An H atom (neighbours Ga at 1.62 Å (which has 3 O), Zn at 1.77 Å (4 O); nearest O at 2.50 and 2.60 Å) at interstitial H (charge -1; as H on metal; nearest metals Ga at 1.6 Å, Zn at 1.8 Å, Ga at 3.0 Å, Zn at 3.2 Å and Ga at 3.3 Å) in reduced-density amorphous InGaZnO4 (ρ = 5.24 g cm⁻³) was studied in DFT (r2SCAN) (remark: such values missed their lab check, which had only other elements; a learned potential made the glass; usually not the lowest form at this charge), where its quadrupole coupling C_Q of ²H equals 0.069 MHz and its field-gradient asymmetry η equals 0.39.